Within Stillinger-Weber (force field), Cd$_2$SeTe in R3m is found to have a mean atomic volume of 30.7 Å³/atom.